Simulation summary

- bond scission of adsorbed CH3CH2CH that gives CH3CH2C* and H* on ruthenium (10-15): rev-vdW-DF2 (remark: this method missed its lab check) energy barrier for the surface reaction from the adsorbed initial state 0.11 eV